Simulation summary

When the (100) surface of CoPt3Ni2 (space group C2/m) (19.4 Å film) is calculated with rev-vdW-DF2, the work function is 5.51 eV.